Computed values

tetragonal gold gallium telluride (AuGaTe2) in I4_1/amd by SevenNet-l3i5 (machine-learned potential) → V/N 25.0 Å3/atom
orthorhombic magnesium zinc oxide (Mg3ZnO4) in Pmmm, +1.12% shear strain between [001] and [100] by MACE-MPA-0 (machine-learned potential) → strain energy 0.260 meV per atom, tangential stress 0.760 GPa
hexagonal molybdenum vanadium selenide (MoVSe4) in P-6m2 by DFT-r2SCAN → magnetic moment per atom 0.16 Bohr magnetons per atom
monoclinic Ta2PdS2Se4 in C2/m by PBE+D3(BJ) → N(E) within ~0.2 eV of EF 0.193 states/eV per atom
orthorhombic strontium titanate (SrTiO3) in Amm2, on the lattice of BaTiO3 by DFT-PBE → effective mass of electrons 0.93 m0; vs measured: SrTiO3 (phase not stated): electron mass 5.1 m_e (7.5e+19 carriers per cm³, 4.2 K, density-of-states, all ellipsoids, n-type hydrogen-reduced, magnetic susceptibility)
monoclinic Pb3SSe2 in C2/m, +3.6% biaxial strain in the (001) plane by HSEsol → theoretical Eg (direct) 0.815 eV
BaSeO3 in P21/m by PBE+D3 → theoretical bandgap 3.80 eV
hexagonal sodium peroxide (NaO) in P-62m, -1.6% biaxial strain in the (11-20) plane by PBE0@PBE → theoretical bandgap 4.65 eV
rhombohedral barium titanate, +1% biaxial strain in the (0001) plane by GW (G0W0 from PBEsol) → theoretical Eg (direct) 4.804 eV; vs measured: unstrained BaTiO3 (P4mm): smallest direct gap 3.05 eV (298 K, optical absorption)
monoclinic zirconium titanium nitride (ZrTi3N4) in C2/m by TPSS → N(E) within ~0.2 eV of EF 0.410 states/eV per atom
InAuO in P4/mmm by DFT (LDA) → V/N 16.6 Å3/atom
Hf3MoN4 in Pmn21, +2.4% uniaxial strain along [001] by LAK → theoretical bandgap 0.00 eV
cubic beryllium sulfate (BeSO4) in F-43m by DFT-r2SCAN → density ρ 1.971 g cm⁻³, mean nearest-neighbour (NN) spacing 1.482 Å, unit-cell edge length a 7.074 Å, ⟨dNN⟩ (Be site, 4-fold coordination) 1.606 Å; vs measured: BeSO4 (tetragonal, I-4): density 2.443 g/cm³ (298 K)
trigonal strontium vanadium arsenide (SrV2As2) in P-3m1 by LAK (remark: doubtful: it includes the strain energy of another functional's geometry) → E_form -0.61 eV per atom
tetragonal cesium nickel oxide (Cs2NiO2) in I4/mmm, on the lattice of Rb2NiO2 by WC → largest local magnetic moment (spin contribution) 1.220 μ_B
Ga2CS in R3m by GW (G0W0 from PBE) → theoretical bandgap 1.52 eV
rhombohedral strontium tin arsenide (SrSn2As2) in R-3m, -1.6% biaxial strain in the (0001) plane by HSE06+D3(BJ) → theoretical bandgap 0.00 eV
orthorhombic silver cadmium iron fluoride (Ag2CdFeF7) in Imma by PBE+U → unit-cell edge length a 7.806 Å, unit cell dimension b 11.02 Å, unit-cell edge length c 7.911 Å
hexagonal potassium mercury arsenide (K2HgAs) in P6_3/mmc, +1% biaxial strain in the (10-10) plane by PET-MAD-S 1.6 (machine-learned potential) → strain energy 0.351 meV per atom, mean biaxial stress (tension positive) 0.192 GPa
A15 PtTi3, +3% uniaxial strain along [111] by PET-OMat-S (machine-learned potential) → strain energy 6.369 meV per atom, uniaxial stress σ (positive in tension) 4.402 GPa
monoclinic AlB3N3P in Cm, -0.5% uniaxial strain along [001] by DFT (LDA) → unit-cell edge length a 19.82 Å, unit cell dimension b 2.672 Å, unit-cell edge length c 5.150 Å, density ρ 3.304 g cm⁻³, mean nearest-neighbour (NN) spacing 1.623 Å, minimum first-shell distance around N 1.481 Å
hexagonal NiMg2 in P6_222, -2% uniaxial strain along [0001] by DFT (LDA) → mean transverse normal strain 0.480 %
rhombohedral Ti3Cu2TeP6O24 in R3, +1.5% biaxial strain in the (0001) plane by DFT-r2SCAN → strain perpendicular to the (0001) plane -1.602 %
Fe2CoNi in Pmma, +1% biaxial strain in the (010) plane by MEAM (force field) → V/N 11.6 Å3/atom